Computed values

| formula | system | functional | remark | energy barrier for polarization reversal [meV per formula unit] |
|---|---|---|---|---|
| polar orthorhombic (Pca21) ZrO2 with Ca on 6.25% of the cation sites and Mo on 6.25% of the cation sites | stress-free, one quasi-random Zr28Ca2Mo2O64 cell, lowest unconstrained path found for polarization reversal in 32 formula units | DFT (r2SCAN) | not checked against measurements; the path passes a structure below both polar states; its saddle is one of uniform reversal | 4.3 |